Simulation summary

Task: estimate the MN15-L result for D019 Ti3In [P63/mmc].
Answer: density of states within about 0.4 eV of the Fermi energy 1.052 states/eV per atom

Q: What does SCAN+rVV10 give for TaNi3 [R-3m] (remark: doubtful: it includes the strain energy of another functional's geometry)?
A: The formation energy is -0.30 eV/atom.

Task: estimate the r2SCAN meta-GGA result for a neutral Pd-on-Nb antisite in TiNbPdZn [P4mm] (32-atom cell).
Answer: average displacement of first-nearest-neighbor atoms away from the defect site -0.026 angstrom and max. displacement of host atoms 0.077 angstrom

Q: What does rVV10 give for MoV3S8 [P1]?
A: The density of states within about 0.4 eV of the Fermi energy is 0.484 states/eV per atom, the spin polarization near the Fermi level is -19.11 % and the maximum atom-resolved spin moment is 0.807 Bohr magnetons.

Q: What does HSE12s give for Pb substituting for Ga (4-fold site) in Y2Pt4Ga3Si [C222] (1 in 9)?
A: The density of states within about 0.4 eV of the Fermi energy is 0.335 states/eV per atom.

Q: What does r2SCAN meta-GGA give for an In-on-Cd substitution (next to 4 Te) in Mg2Cd2SeTe3 [R3m] (1 in 8)?
A: The calculated largest E_g near the Fermi energy is 1.248 eV and the calculated energy separation between the highest filled and lowest empty states is 0.000 eV.

Task: estimate the HSE06 hybrid DFT result for the (11-20) facet of AgTlO2 [R-3m] (5.1 Å film) (remark: doubtful: this k-mesh is coarse for a metal).
Answer: electron affinity (EA) 4.57 eV

Task: estimate the r2SCAN meta-GGA result for an In-on-Pb substitution (site 1 of 4) in Pb7Se5Te2 [C2/m] (1 in 21).
Answer: calculated largest E_g near the Fermi energy 0.526 eV and calculated energy separation between the highest filled and lowest empty states 0.000 eV

Task: estimate the GGA-PBEsol result for the (110) facet of Rh4CoGa5 [P4/mmm] (8.4 Å film).
Answer: electron work function 4.97 eV

Q: What does GGA-PBEsol give for Mg2PbGe3Sn2Se8 [C2/m] (remark: doubtful: the cell and its end members may not have kept one structure)?
A: The mixing enthalpy with respect to Cmmm MgPb2SnSe4 and Cmmm MgGe2SnSe4 is 0.396 meV/atom.

Q: What does r2SCAN meta-GGA give for a Mn-on-Ni substitution (5-fold site) in La2Ni3IrGe4 [P-4m2] (1 in 12)?
A: The density of states within about 0.4 eV of the Fermi energy is 0.513 states/eV per atom, the spin polarization near the Fermi level is -0.44 % and the maximum atom-resolved spin moment is 3.554 Bohr magnetons.

Q: What does GGA-PBEsol give for a Cr-on-Ge substitution in Ga2GeO5 [Pnnm] (1 in 4)?
A: The ΔE_sub is 0.01 eV.